| Compound | Case | Functional | Remark | Binding energy of the W 4f7/2 photoemission line (zero at the Fermi level, calibrated using one measured line) [eV] | W 4f7/2 BE shift from the substrate signal [eV] |
|---|---|---|---|---|---|
| clean (110) surface of tungsten | surface W atom (bonded to 10 W, and to Si of the adsorbate; level with the adsorbate-free surface's top heavy atom) beside the adsorbed product of the step SiCl4 → SiCl3* + Cl*, coverage 0.88 × 10¹⁴ cm⁻² | RPBE ΔSCF on r²SCAN+rVV10 geometries | its lab check passed, but had no case like this; the product may have lower forms | 30.90 | -0.49 |